Task: estimate the LAK + Landauer transport result for the rock-salt TiN(001) / C11b MoSi2(110) junction (listed bottom to top, common cell with 12:6 surface unit cells, peak strain 2%, successive crystals' close-packed directions rotated 3°) (remark: the same calculation in r2SCAN missed its lab check on sharp joins of pure metals; an idealized interface; sensitive to the cell, as the crystal has few channels).
Answer: specific resistance 8.93 fΩ m², mean electron reflection probability (incident from the lower TiN) 93.8 %, mean electron reflection probability (incident from the upper MoSi2) 31.3 % and Landauer conductance per area 0.07009 ×10¹⁵ S/m²

Q: What does r²SCAN give for a Ga atom (bonded to 4 O; 3.34 Å from the defect) at an O vacancy holding one H (charge +1; as H on metal; the missing O was bonded to 2 Ga and 1 Zn; nearest metals Ga at 1.7 Å, Zn at 1.8 Å, Ga at 2.8 Å, Zn at 3.4 Å and Ga at 3.7 Å) in amorphous InGaZnO4 of low density (5.24 g/cm³) (remark: such values missed their lab check; a learned potential made the glass; the structure isn't a minimum in HSE06; includes a lasting rearrangement of the glass)?
A: The quadrupole coupling C_Q of ⁷¹Ga is 10.8 MHz and the field-gradient asymmetry η is 0.58.

Q: What does r²SCAN give for an H atom (of a hydroxyl; nearest O at 0.970 and 2.11 Å; its O has Zn at 2.04 Å (which has 5 O), In at 2.23 Å (6 O), In at 2.38 Å (7 O)) at interstitial H (charge +1; as a hydroxyl; nearest metals In at 2.5 Å, In at 2.7 Å, In at 2.7 Å, In at 2.7 Å and Zn at 2.7 Å) in amorphous In-Ga-Zn oxide (In:Ga:Zn = 2:2:1) (remark: such values missed their lab check, which had only other elements; a learned potential made the glass; includes a lasting rearrangement of the glass)?
A: The quadrupole coupling C_Q of ²H is 0.278 MHz and the field-gradient asymmetry η is 0.05.

Task: estimate the HISS result for interstitial H near the interface of amorphous HfO2 on amorphous Al2O3 (2.3 Å into the amorphous HfO2 from interface 2, bonded to 1 O at charge +1, bonded to 2 Hf at charge -1) (remark: one site in one model; a metastable level in HSE06; the H stays a proton, with its electrons on the stack's own atoms; the same calculation in HSE06 missed its lab check).
Answer: transition level above valence band of amorphous HfO2 (+1/0) 5.69 eV

Q: What does RPBE give for Ag_Al at the Σ5 (310)[001] STGB of CsCl-type RuAl (solute coverage of one atom per 0.84 nm²) (remark: not checked against measurements)?
A: The segregation energy from a substitutional site in bulk RuAl (negative if bound) (most stable site) is -1.62 eV.

Task: estimate the r2SCAN+rVV10 result for Hf(OEt)4 adsorbed on Ru(0001), with a quarter layer of O in hcp hollows (2×2) (molecularly adsorbed at 0.57 per nm²).
Answer: shortest bond from adsorbate Hf to surface Ru 2.79 Å, shortest bond from adsorbate Hf to surface O 2.20 Å, shortest bond from adsorbate O to surface Ru 2.16 Å, largest change in Hf-O bond length on adsorption 0.238 Å, largest change in C-O bond length on adsorption 0.044 Å and largest change in C-H bond length on adsorption 0.023 Å

Task: estimate the ωB97M-V//ωB97X-D3(BJ) result for the gas-phase ligand exchange SnCl4 + BH3 → SnHCl3 + BH2Cl.
Answer: Eckart tunneling factor at the highest transition state (100 °C) 1, Eckart tunneling factor at the highest transition state (200 °C) 1, Eckart tunneling factor at the highest transition state (300 °C) 1 and Eckart tunneling factor at the highest transition state (400 °C) 1

Task: estimate the HSE06 result for Al (Fm-3m) (r2SCAN structure).
Answer: product ρλ of resistivity and mean free path (constant mean free path) 5.21 ×10⁻¹⁶ Ω m²